Calculated properties

We ran optB88-vdW//rev-vdW-DF2 on CH₂N(CH)CH₂CH₂N adsorbed on the Co/Si termination of CoSi₂(110) (remark: the same calculation in rev-vdW-DF2 missed its lab check) and found that its formation energy w.r.t. CH₄(g) + NH₃(g) + H₂(g) is 3.55 eV.

We ran LAK on r2SCAN geometries on cubic BN (F-43m) with C on 1.56% of the B sites (1.3×10²¹ cm⁻³) (periodic array of neutral dopants, at the undoped r2SCAN lattice, site symmetry 3m, no spin-orbit coupling) (remark: not checked against measurements) and found that its calculated band centre of the majority-spin C p impurity band in the band gap above the VBM is 3.49 eV, its calculated bottom of the majority-spin carbon p level in the gap above the valence band edge is 3.31 eV, its calculated top of the spin-majority C p states within the gap relative to the valence band maximum is 3.56 eV, its in-gap C p-level filling (majority spin) is 100 % and its percentage of the majority-spin C p in-gap level residing on the C atom is 46 %.

When an N atom (in C6H16NSi; bonded to 2 C and Si, and to Al of the surface) of the adsorbed product of the step SiH3* → SiH2* + H* (earlier: SiH3(NiPr2) dissociates at its bond to NiPr2) on pristine α-Al₂O₃(0001) (surface coverage 0.73 nm⁻²) is calculated with r2SCAN ΔSCF on r2SCAN+rVV10 geometries (remark: not checked against measurements; the product may have lower forms), the N 1s core-level shift with respect to gaseous SiH₃(NiPr₂) (its N bound to 2 C and Si) is -0.62 eV, the initial-state component of the N 1s core-level binding energy shift, referenced to N bonded to 2 C and Si in isolated gas-phase SiH₃(NiPr₂) is 0.60 eV and the final-state part of the N 1s binding-energy shift vs. N bonded to 2 C and Si in gas-phase SiH₃(NiPr₂) is -1.22 eV.

We ran rev-vdW-DF2 on the reaction Ti(N(CH3)2)3(Cp)* → Ti(cyclo[CCHCHCHCH])(N(CH3)2)3* + H* on Si-terminated C54-TiSi2(111) precovered with 4.4 I per nm² (slab area 1.82 × 10⁻¹⁴ cm² per cell) (remark: the layer rearranges into a higher form than its reference, and a lower one may exist) and found that its d(C–H) at the transition state for the bond being cleaved is 1.52 Å, its ν_imag of the transition state (magnitude, slab frozen) is 1036 cm^-1, its Bader charge on the adsorbate in the transition state (net) is -0.61 e and its ZPE correction to Ea,fwd is -0.11 eV.

We ran r2SCAN with semicore states on an In atom (bonded to 5 O at 2.02 to 2.36 Å) in amorphous In-Zn oxide (In:Zn = 5:1) (defect-free, quenched sample 4) (remark: such values missed their lab check, which had only other elements; a learned potential made the glass; the sign means little, as η is near 1) and found that its ¹¹⁵In NMR quadrupolar coupling parameter C_Q is 344 MHz.

When substitutional nitrogen (N_O) with additional hydrogen near the a-Al₂O₃/a-InGaZnO₄ heterointerface (at a depth of 2.7 Å in amorphous InGaZnO₄ from interface 2) is calculated with HSE06 (remark: one site in one model; includes a wider rearrangement of the stack; the passivant doesn't stay bonded at the defect; an unsure charge correction; its depth differs with its charge; not checked against measurements), the H binding energy at fixed charge state q = +2 (free-atom reference, positive = bound) is 3.61 eV.

When gaseous V(NtBu)Br2 (name: dibromo(tert-butylimido)vanadium) is calculated with ωB97M-V//ωB97X-D3(BJ) (remark: not checked against measurements), the adiabatic ionization energy (AIE) is 8.60 eV.

When a Zn atom (with a share of the trapped electrons; neighbours O at 1.94, 2.00 and 2.09 Å; nearest metal Ga at 2.40 Å; 4.02 Å from the defect) at interstitial H (charge -1; as a hydroxyl; nearest metals Zn at 2.2 Å, Zn at 2.4 Å, Zn at 2.5 Å, Zn at 2.6 Å and Zn at 2.7 Å) in amorphous Ga-Zn-O with Ga:Zn = 1:2 is calculated with r2SCAN ΔSCF (remark: not checked against measurements; a learned potential made the glass; metals trap two of the electrons, and in HSE06 such forms are almost never as stable as charge +1; includes a lasting rearrangement of the glass; without the cell's charged background, about 0.2 eV higher per unit of positive charge), the core-electron binding energy shift ΔCEBE of Zn 2p from the Zn mean in the defect-free film is -0.44 eV.

When N substituting for O near the a-HfO₂/a-InGa₃Zn₂O₈ interface (mixed Ga/Hf coordination (2 Ga, 1 Hf), 1.5 Å inside a-InGa₃Zn₂O₈ from interface 1) is calculated with TASK (remark: one site in one model; a metastable level in HSE06; the glass itself may hold the carrier; includes a wider rearrangement of the stack; not converged with the cell's size; an unsure charge correction; the same calculation in HSE06 missed its lab check), the thermodynamic charge-state transition energy (+2/+1) measured from the valence band top of amorphous InGa₃Zn₂O₈ is 0.94 eV.

We ran r2SCAN on Tc on Mg's site in MgO (Fm-3m) (net spin 2 μB at charge +3 and 3 μB at charge +2) (remark: one charge would lose its carrier to a band; this method missed its lab check) and found that its trap level Et − Ev (3+/2+) is -0.38 eV and its trap depth Ec − Et (3+/2+) is 6.07 eV.

When the etch reaction AlF3(s) + 2 Htfac(g) → AlF(tfac)2(g) + 2 HF(g) (tfac = trifluoroacetylacetonate) of bulk crystalline AlF₃ (R-3c) is calculated with HSE06-D3(BJ)//r2SCAN+rVV10 (remark: only r2SCAN+rVV10 has a lab check's verdict), the overall reaction energy per removed atom is 2.07 eV.

When W on Si's site paired with one Si vacancy in WSi2 (I4/mmm) is calculated with PBEsol (remark: not checked against measurements; may not be converged with the cell's size), the binding energy of the complex (energy released on pairing) for Si vacancy and W on Si's site is 1.74 eV.

We ran DD-RSH-CAM on substitutional gadolinium on the magnesium site (Gd_Mg) in ordered Mg₀.₇₅Cd₀.₂₅Te (P4̄3m, cubic) (alloy with ordered site occupancies) (remark: this method missed its lab check) and found that its lowest stable charge state q is -1 e.

We ran G0W0@ωB97X-D3(BJ)//ωB97X-D3(BJ) on gaseous VOCl2 (name: dichlorooxovanadium) (remark: not checked against measurements) and found that its binding energy of occupied level 1 counted down from the HOMO, degenerate levels counted once is 10.8 eV, its binding energy of occupied level 2 counted down from the HOMO, degenerate levels counted once is 12.1 eV, its binding energy of occupied level 3 counted down from the HOMO, degenerate levels counted once is 12.5 eV, its binding energy of occupied level 4 counted down from the HOMO, degenerate levels counted once is 12.6 eV, its binding energy of occupied level 5 counted down from the HOMO, degenerate levels counted once is 12.6 eV and its binding energy of occupied level 6 counted down from the HOMO, degenerate levels counted once is 13.1 eV.

When a surface N atom (bonded to 3 Ga, and to C of the adsorbate; 0.1 Å below the adsorbate-free surface's top heavy atom) beside intact adsorbed HCOOH on bare GaN(101̄0) surface (surface coverage 1.01 nm⁻²) is calculated with HSE06 ΔSCF on r2SCAN+rVV10 geometries (remark: its lab check passed, but had no case like this; at best metastable, as a reacted form is lower), the EB(N 1s) (adsorbate-free surface E_vac = 0, calibrated to one experimental line) is 402.02 eV and the N 1s chemical shift referenced to the substrate's own N 1s line is 0.23 eV.

When SiH2I adsorbed on Si-terminated tetragonal MoSi2(112) precovered with 3.6 (Cp) per nm² (1.65 nm² cell) is calculated with optB88-vdW//rev-vdW-DF2 (remark: the same calculation in rev-vdW-DF2 missed its lab check on clean surfaces; the layer rearranges into a higher form than its reference, and a lower one may exist; the search may have missed a lower arrangement of the layer), the formation energy w.r.t. SiH₄(g) + HI(g) + H₂(g) is -0.84 eV.

When Si₃H₈(ads) → SiH₃SiH₂SiH₂(ads) + H(ads) on NiSi₂(111) (Si termination, Ni precoverage 15.6 nm⁻²) (slab area 1.15 × 10⁻¹⁴ cm² per cell) is calculated with harmonic transition-state theory on rev-vdW-DF2 (remark: this method missed its lab check on clean surfaces' barriers), the log₁₀ of the surface reaction probability per collision from the gas phase at 300 °C is 0.0.

When the vacancy-carbon pair (V_O–C_O) in β-Ga₂O₃ (4-fold Ga-coordinated O site (mean distance 2.01 Å) and 3-fold Ga-coordinated O site (mean distance 1.87 Å), total magnetic moment 1 μB for q = -1 and 0 μB for q = -2, metastable configuration for q = -1) is calculated with DD-r2SCAN + one-dimensional multiphonon theory with HSE06 coupling (remark: one charge is never the lowest (negative U); such values missed their lab check badly, and real capture can be far faster), the direct MPE electron capture cross section at 300 K (initial charge -1) is 3.9e-18 cm².

When F on O's site next to N on O's site in anatase TiO2 (I41/amd) (charge 0, Cs symmetry, atom: the defect's N, with 3 Ti as neighbours) is calculated with HSE06 at r2SCAN's lattice, the Einstein frequency along the stiffest axis (all other atoms fixed) is 755 cm^-1.

When Os on Ti's site in tetragonal SrTiO3 (I4/mcm) (charge +1, spin 3/2, about C1 symmetry, nucleus: Ti with 6 O at 1.87 to 2.04 Å, 3.93 Å from the atom with the most spin, mean of 3 alike) is calculated with HSE06 (remark: hardly checked against measurements for such a metal; some of the distortion may be the host's own), the ⁴⁷Ti isotropic hyperfine coupling constant is 0.65 MHz and the ⁴⁷Ti anisotropic hyperfine coupling b (A∥ = a + 2b) is -0.04 MHz.

We ran transition-state theory on r2SCAN+rVV10 on an individual Cu adatom on Ag(111) at +3% (tensile) in-plane biaxial strain (remark: not checked against measurements; only a scale, as the barrier is under 3 kT) and found that its jump rate per path along the easiest diffusion direction at 100 °C is 1.8e+11 s⁻¹, its jump rate per path along the easiest diffusion direction at 250 °C is 3.6e+11 s⁻¹ and its jump rate per path along the easiest diffusion direction at 400 °C is 5.4e+11 s⁻¹.

When HfO₂ with the monoclinic P21/c structure and dual cation substitution by Sc (3.12%) and V (3.12%) (no applied stress, one SQS realization with cell contents Hf₃₀ScVO₆₄) is calculated with r2SCAN+rVV10, the mean Z* of Sc is 3.99 e, the mean Z* of Hf is 5.17 e, the mean Z* of V is 5.37 e and the mean Z* of O is -2.57 e.

We ran PBEsol ΔSCF on r2SCAN+rVV10 geometries on a surface Co atom (bonded to 9 Co, and to As of the adsorbate; 0.1 Å above the adsorbate-free surface's top heavy atom) beside intact adsorbed AsH3 on pristine Co(0001) (surface coverage 1.19 nm⁻²) (remark: its lab check passed, but had no case like this; at best metastable, as a reacted form is lower; about the mean of a spin-split line) and found that its Co 2p3/2 chemical shift referenced to the substrate's own Co 2p3/2 line is -0.06 eV.

When the vapor-phase conversion of TiI₄ and GeH₄ into TiHI₃ and GeH₃I by exchange of ligands is calculated with ωB97X-D3(BJ), the entropy of the singlet transition state relative to the separated reactants at 298 K and 1 bar is -122.9 J/(mol K) and the ZPE(TS) − ΣZPE(isolated reactants) for the singlet path is 1.7 kJ/mol.

We ran r2SCAN on a Ga atom (with a share of the trapped electrons; neighbours O at 1.86, 1.91 and 1.95 Å; nearest metal Ga at 2.54 Å; 1.65 Å from the defect) at an O vacancy holding one H (charge -1; as H on metal; the missing O was bonded to 1 In and 2 Ga; nearest metals Ga at 1.7 Å, Ga at 1.8 Å, In at 2.4 Å, Zn at 2.8 Å and Zn at 3.2 Å) in amorphous InGaZnO4 (remark: such values missed their lab check; a learned potential made the glass; metals trap two of the electrons, and in HSE06 such forms are almost never as stable as charge +1) and found that its quadrupole interaction constant C_Q of the ⁷¹Ga nucleus is -23.9 MHz and its asymmetry parameter of the nuclear quadrupole interaction is 0.28.

We ran detailed balance with unit sticking on rev-vdW-DF2 on I adatom on Si-terminated Mo₅Si₃(110) (remark: this method missed its lab check on binding energies) and found that its log10 of the rate constant for desorption in s⁻¹ at 200 °C is -18.4, its log10 of the rate constant for desorption in s⁻¹ at 300 °C is -12.8 and its log10 of the rate constant for desorption in s⁻¹ at 400 °C is -8.8.

We ran PBE0-D3(BJ)/SMD//B3LYP-D4 on the aqueous cleavage of the Ti-N bond of TiF3-NH2 (a cluster model of the oxidised surface of a nitride of Ti) by acid hydrolysis with H3O⁺ (3 further explicit waters, etchant at 1 mol/L, hydrolysis) (remark: this method missed its lab check; the change with temperature is unreliable; the metal has fewer neighbors than in many solids, so may react far more easily than its film; the metal may hold too few waters; ωB97M-V's barriers on metals are below measured ones) and found that its common logarithm of the transition-state theory (TST) rate per bond per second in 1 molar etchant at 80 °C is 2.5 and its common logarithm of the transition-state theory (TST) rate per bond per second in 1 molar etchant at 160 °C is 4.5.

When Si–Si bond rupture in aqueous medium with F⁻ as the etching species (silicon represented by the cluster SiF₃–SiH(SiH₃)₂) (extra explicit waters: 3, etchant: 1 M, mechanism: associative) is calculated with DLPNO-CCSD(T)/CBS//B3LYP-D4 plus ωB97M-V/SMD solvation (remark: this method missed its lab check; the change with temperature is unreliable), the common logarithm of the transition-state theory (TST) rate per bond per second in 1 molar etchant at 80 °C is 3.6.

We ran r2SCAN on diffusion of Si within the plane of the Σ3 (111)/[11̄0] symmetric tilt GB of FCC Cu (remark: this method missed its lab check) and found that its energy penalty for substitutional occupancy by Si relative to its most stable state there is 0.00 eV and its energy of the Si_Cu–V_Cu pair relative to the most stable Si state there is 1.05 eV.

When a Ga atom (bonded to 4 O; 3.20 Å from the defect) at interstitial H (charge +1; as a hydroxyl; nearest metals Ga at 2.4 Å, Zn at 2.6 Å, Ga at 3.2 Å, Zn at 3.4 Å and Zn at 3.6 Å) in amorphous Ga-Zn-O with Ga:Zn = 1:1 is calculated with r2SCAN (remark: not checked against measurements; a learned potential made the glass; includes a lasting rearrangement of the glass; without the cell's charged background, about 0.2 eV higher per unit of positive charge; with the core hole its sign may differ), the Ga 1s binding energy shift in the initial-state approximation, relative to the Ga mean in the pristine film is -0.25 eV and the Ga 1s binding energy shift without final-state effects, relative to the same atom in the absence of the defect is 0.01 eV.

We ran DD-RSH-CAM on substitutional ruthenium on the magnesium site (Ru_Mg) in ordered Mg₀.₅Zn₀.₅O (Pmc2₁, orthorhombic) (alloy with ordered site occupancies) and found that its distance between Ru and its nearest neighbor O in the +3 charge state is 1.76 Å, its displacement of Ru from the lattice site in charge state +3 is 0.33 Å, its distance between Ru and its nearest neighbor O in the +2 charge state is 1.84 Å, its displacement of Ru from the lattice site in charge state +2 is 0.23 Å, its distance between Ru and its nearest neighbor O in the +1 charge state is 2.04 Å and its displacement of Ru from the lattice site in charge state +1 is 0.01 Å.

We ran r2SCAN on the recoil ejection of Zn from the surface of initially bare wurtzite ZnO(10-10), then modified (O replaced by 2 F: 0.7 per nm²) (kick along the outward normal to the Zn atom, which has 2 Zn-O and 2 Zn-F bonds to the surface and lies 1.36 Å below the highest atom, 1.34 nm² cell at 0 K) (remark: not checked against measurements) and found that its unrelaxed removal energy of neutral Zn (all atoms fixed) is 7.66 eV.